Simulation summary

With DFT-r2SCAN, we obtain for PdAg2GaF6 [P-1] an E_f of -1.76 eV atom⁻¹.
With BLYP, we obtain for a K₂HgGeSe₄(100) slab [I-42m] (7.9 Å thick layer) a calculated electronic band gap of 2.20 eV.